First-principles data

Task: estimate the r2SCAN+rVV10 result for strontium cadmium fluoride (Sr₂CdF₆) (space group #139).
Answer: cell volume per atom 14.9 Å3/atom

Q: What does DFT (r2SCAN) give for Li₂₀Al₄H₇F₂₅ (space group #146)?
A: The cell volume per atom is 9.5 Å3/atom.

Q: What does DFT (r2SCAN) give for Mg8Ta3NbN12 (space group P1)?
A: The cell volume per atom is 10.4 Å3/atom.

Task: estimate the r2SCAN+U result for Mn35Sb2O40 (space group P-1).
Answer: cell volume per atom 11.4 Å3/atom

Task: estimate the DFT (r2SCAN) result for tantalum niobium nitride (TaNbN₂) (space group #187).
Answer: cell volume per atom 10.6 Å3/atom

Task: estimate the hybrid DFT (HSE06) result for zinc thorium nitride (ZnThN₂) (space group #156).
Answer: cell volume per atom 15.5 Å3/atom

Q: What does r2SCAN+rVV10 give for lanthanum bismuth sulfide (LaBi₃S₆) (space group #11)?
A: The cell volume per atom is 26.0 Å3/atom.

Q: What does r2SCAN+rVV10 give for sodium lanthanum silver telluride (Na₃La₄AgTe₈) (space group #166) (spin-unpolarized)?
A: The cell volume per atom is 33.4 Å3/atom.